DFT results

According to r2SCAN+rVV10, Nb3I6F [Cmce] has a volume of 33.1 Å³ per atom.

According to DFT-r2SCAN, NiZn2 [P-3] has a density of 8.53 g/cm³, an energy above competing phases of 70 meV/atom, a cohesive energy of 2.68 eV/atom and a states at Fermi level of 0.35 per eV per atom.

According to learned potential, on a structure that it relaxed and DFT didn't, the (110) face of Nb-Fe-Ni-Ga compound NbFe2Ni8Ga5 [P4/mmm] has an adsorption energy of H by a learned potential, on a structure that it relaxed and DFT didn't of -0.73 eV, an adsorption energy of N by a learned potential, on a structure that it relaxed and DFT didn't of -0.71 eV and an adsorption energy of NH2 by a learned potential, on a structure that it relaxed and DFT didn't of -0.94 eV.

According to r2SCANh, TlAgMg24Cd6O32 [Cm] has a magnetic moment of 0.00 μB per atom.

At the DFT-r2SCAN level, cadmium dissolved at low concentration in Y-Ga compound YGa2 [P6/mmm] shows a heat of solution of Cd on Y's site of 1.15 eV, a heat of solution of Cd on Y's site at saturation of 1.15 eV, a change of volume by one atom of Cd on Y's site of 0.4 Å³ and a binding energy of Cd on Y's site with a vacancy of 0.49 eV.

According to r2SCAN+rVV10, the (110) Ba4As2Te surface [I-42d] has a surface energy of 0.71 J/m².

At the r2SCAN+rVV10 level, Ag2MnGaSe4 [I-4] shows a largest atomic moment of 4.02 μB, a magnetisation of 0.24 T, a size of the spin polarisation at Fermi level of 100 % and a lead of parallel spins over the best other order of 80 meV per magnetic atom.

At the DFT-r2SCAN level, Mg11Zn4ScS16 (magnesium zinc scandium sulfide) [I4/mmm] shows a shear modulus of 52 GPa and a Young's modulus of 129 GPa.

At the DFT-HSE06 level, ordered In0.5Al0.5Sb [I-42d] shows a calculated band gap of 1.34 eV.

At the r2SCANh level, KMo2O5 [Immm] (remark: the magnetic order is undecided) shows a largest atomic moment of 0.31 μB, a magnetisation of 0.08 T and a lead of parallel spins over the best other order of 5 meV per magnetic atom.

At the DFT-r2SCAN level, LiAl5O2N4 [Pmc21] shows a magnetic moment of 0.00 μB per atom.

At the r2SCAN+rVV10 level, a neutral sulfur vacancy (V_{S}) in Ca2Be2As2S [R-3m] (sulfur-rich environment) shows a formation energy of 5.35 eV.